Compound	Space group	Case	Functional	Remark	Result
C40 TaSi2	P6422	(0001) surface, 6.6 Å film	SevenNet-l3i5 (machine-learned potential)	-	γ_surf 1.71 J/m²
rhombohedral yttrium selenide Y₂Se₃	R3̄m	free-standing 2D crystal, N = 2 layers	DFT-LDA	-	EA 5.02 eV
MoSiC2	R3m	(11-20) surface, 9.3 Å film	DFT (PBEsol)	-	E_vac − EF 4.51 eV
Ga5AlAs6	R3	neutral As-on-Ga antisite (site 3 of 3), 48-atom cell	r2SCAN+rVV10	doubtful	total magnetization of the cell 0.000 μ_B